Ru substituting for Si at the coincidence interface of Si-terminated CoSi2(111) with Ta-terminated WC-type TaN(0001), one solute atom per 0.86 nm², matched at 7:12 surface cells, rotated by 10.9°, TaN strained by -2.2% and -2.2%
functional: GGA-PBEsol
remark: not checked against measurements; an idealized interface, with no sites tried inside the TaN; may depend strongly on the coverage; the solute relaxes over 1 Å off that site
solute binding energy at the most stable site relative to a substitutional site in bulk CoSi2, negative if bound: -1.12 eV